When the O-loss channel forming SiClBr⁻ in DEA to gaseous SiOClBr is calculated with r2SCAN-D4//ωB97X-D3(BJ) (remark: not checked against measurements), the thermochemical threshold at 0 K is 4.14 eV. When the gas-phase dissociative electron attachment e⁻ + Li(Me-amd) → Li + Me-amd⁻ (Me-amd: N,N'-dimethylacetamidinato) is calculated with PBE0-D3(BJ)//ωB97X-D3(BJ) (remark: not checked against measurements), the thermochemical threshold at 0 K is 1.99 eV. We ran PBE0-D3(BJ)//ωB97X-D3(BJ) on the gas-phase dissociative electron attachment e⁻ + GeHMe2Cl → GeMe2Cl⁻ + H (remark: not checked against measurements) and found that its thermochemical threshold at 0 K is 1.48 eV. When electron-impact ion-pair formation from gas-phase GeH2(AsH3) giving GeH(AsH3)⁺ and H⁻ is calculated with PBE0-D3(BJ)//ωB97X-D3(BJ) (remark: not checked against measurements), the thermochemical threshold at 0 K is 9.03 eV. When the gas-phase dissociative ionization e⁻ + GaMe2(dmae) → GaMe2⁺ + dmae + 2 e⁻ (dmae: 2-dimethylaminoethoxo) is calculated with ωB97M-V//ωB97X-D3(BJ) (remark: not checked against measurements), the thermochemical threshold at 0 K is 10.60 eV. When the gas-phase dissociative electron attachment e⁻ + GaMe2Et → GaMeEt⁻ + CH3 is calculated with ωB97M-V//ωB97X-D3(BJ) (remark: not checked against measurements), the thermochemical threshold at 0 K is 2.20 eV. We ran B2GP-PLYP-D3(BJ)//ωB97X-D3(BJ) on the gas-phase dissociative ionization e⁻ + AlH3(NHMe2) → AlH3 + HNMe2⁺ + 2 e⁻ (remark: not checked against measurements) and found that its thermochemical threshold at 0 K is 9.53 eV. We ran ωB97M-V//ωB97X-D3(BJ) on the gas-phase dissociative ionization e⁻ + ZrF4(thf) → ZrF3(thf) + F⁺ + 2 e⁻ (thf: tetrahydrofuran) (remark: not checked against measurements) and found that its thermochemical threshold at 0 K is 24.20 eV. When the gas-phase ion-pair formation e⁻ + CrO2HEt → CrO2H⁻ + C2H5⁺ + e⁻ is calculated with r2SCAN-D4//ωB97X-D3(BJ) (remark: not checked against measurements; the double hybrid and the other functionals disagree), the thermochemical threshold at 0 K is 7.97 eV. When the gas-phase dissociative ionization e⁻ + PH2(vinyl) → PH2⁺ + C2H3 + 2 e⁻ is calculated with ωB97M-V//ωB97X-D3(BJ) (remark: not checked against measurements), the thermochemical threshold at 0 K is 13.15 eV. When electron-impact ion-pair formation from gas-phase SeOBr giving SeBr⁺ and O⁻ is calculated with CCSD(T)//ωB97X-D3(BJ) (remark: not checked against measurements), the thermochemical threshold at 0 K is 11.55 eV. When the pyridine-loss channel leading to NiCl2⁻ in gas-phase DEA to NiCl2·py (py: pyridine) is calculated with B2GP-PLYP-D3(BJ)//ωB97X-D3(BJ) (remark: not checked against measurements), the thermochemical threshold at 0 K is -1.93 eV. We ran r2SCAN-D4//ωB97X-D3(BJ) on the gas-phase ion-pair formation e⁻ + InCl2(StBu) → InCl2⁻ + StBu⁺ (rearranged) + e⁻ (remark: not checked against measurements) and found that its thermochemical threshold at 0 K is 5.82 eV. When the O-loss channel forming SiFBr⁻ in DEA to gaseous SiOFBr is calculated with r2SCAN-D4//ωB97X-D3(BJ) (remark: not checked against measurements), the thermochemical threshold at 0 K is 4.47 eV. When the gas-phase dissociative electron attachment e⁻ + GaMe2(NHtBu) → GaMe2 + NHtBu⁻ is calculated with PBE0-D3(BJ)//ωB97X-D3(BJ) (remark: not checked against measurements), the thermochemical threshold at 0 K is 2.94 eV. When the gas-phase dissociative electron attachment e⁻ + MoCpBr → MoCp⁻ + Br is calculated with B2GP-PLYP-D3(BJ)//ωB97X-D3(BJ) (remark: not checked against measurements), the thermochemical threshold at 0 K is 3.97 eV. When the gas-phase ion-pair formation e⁻ + InMe(NH2) → InMe⁺ + NH2⁻ + e⁻ is calculated with r2SCAN-D4//ωB97X-D3(BJ) (remark: not checked against measurements), the thermochemical threshold at 0 K is 8.39 eV. We ran ωB97M-V//ωB97X-D3(BJ) on the gas-phase dissociative electron attachment e⁻ + AlH(vinyl) → Al(vinyl) + H⁻ (remark: not checked against measurements) and found that its thermochemical threshold at 0 K is 1.06 eV. We ran CCSD(T)//ωB97X-D3(BJ) on the O-loss channel forming S(O)H⁻ in DEA to gaseous HSO2 (remark: not checked against measurements) and found that its thermochemical threshold at 0 K is 2.48 eV. We ran B2GP-PLYP-D3(BJ)//ωB97X-D3(BJ) on the gas-phase dissociative ionization e⁻ + NEtMe → MeN=CH2 + CH3⁺ + 2 e⁻ (parent molecule: ethylmethylaminyl radical) (remark: not checked against measurements) and found that its thermochemical threshold at 0 K is 10.72 eV. When the gas-phase ion-pair formation e⁻ + CF3CF=CH2 → CF3CCH2⁺ + F⁻ + e⁻ (parent molecule: 2,3,3,3-tetrafluoropropene) is calculated with r2SCAN-D4//ωB97X-D3(BJ) (remark: not checked against measurements), the thermochemical threshold at 0 K is 11.16 eV. We ran B2GP-PLYP-D3(BJ)//ωB97X-D3(BJ) on the gas-phase dissociative electron attachment e⁻ + GeMeF3 → GeF3⁻ + CH3 (remark: not checked against measurements) and found that its thermochemical threshold at 0 K is -0.08 eV. When the gas-phase dissociative ionization e⁻ + TeCl(OMe) → Te(OMe) + Cl⁺ + 2 e⁻ is calculated with r2SCAN-D4//ωB97X-D3(BJ) (remark: not checked against measurements), the thermochemical threshold at 0 K is 15.78 eV. When the dissociative (e,2e) reaction of gas-phase GeH3(CF3) leading to neutral GeH2(CF3) and the H⁺ ion is calculated with CCSD(T)//ωB97X-D3(BJ) (remark: not checked against measurements), the thermochemical threshold at 0 K is 17.26 eV.